Computed values

According to a dielectric-dependent hybrid+SOC, the Y0.5La0.5ScO3/BiLuO3 heterojunction on a (001) SrZr0.75Ti0.25O3 substrate has a valence band offset ΔE_v (positive if lower in BiLuO3) of -1.042 eV, a computed E_g(Y0.5La0.5ScO3) of 6.169 eV and a computed E_g(BiLuO3) of 3.555 eV.
According to r2SCAN, a-SiO2/largely crystalline HfO2 with a layer of (Sr,Sc)O_x, Sr:Sc = 75:25 (remark: a learned potential made the glass) has a gate threshold voltage shift of -0.955 V, a change in thickness on adding the layer of 2.396 angstrom and a formation energy E_f per cation (crystalline oxide reference) of -0.837 eV.
At the r²SCAN with hybrid band edges level, an amorphous Hf0.4Zr0.6O2/Ge gate stack (remark: a learned potential made the glass; this method failed its lab check) shows a conduction band offset (CBO, Hf0.4Zr0.6O2 relative to Ge) of 2.233 eV and a valence band offset (VBO, barrier for holes) of 2.783 eV.
At the r²SCAN+rVV10 level, cubic ScRh3(110)/orthorhombic Sb2S3(100) shows a closest atomic contact across the interface of 2.19 angstrom and a dipole potential step across the interface of -0.38 eV.
According to r²SCAN+rVV10, tetragonal Hg2GeSe4(001)/cubic NaCl(100) has an ideal work of separation of 0.32 J m-2, a closest atomic contact across the interface of 3.01 angstrom and a dipole potential step across the interface of 0.44 eV.
According to r2SCAN, S-doped type-A CoSi2/Si(111) interface (S on Si site) (0.65×10¹⁴ per cm²) (remark: a nearly equal site gives another shift; the contact is strongly strained; an idealized interface; this method failed its lab check) has a solute segregation energy ΔE_seg referenced to a bulk-like site in Si of -0.86 eV and an interfacial segregation energy relative to bulk CoSi2 of -0.15 eV.
At the r²SCAN+rVV10 with HSE06 band edges level, P6/mmm ZrB2(11-20) on Pnma LaInO3(110) (remark: this method failed a lab check: a barrier's change between two metals on one substrate) shows an n-type SBH of 1.01 eV and a p-type SBH of 3.34 eV.
At the dielectric-dependent PBE0 level, an amorphous Al0.9Ga0.1O1.5/GaN gate stack (remark: a learned potential made the glass) shows a computed gate dielectric bandgap of 6.796 eV.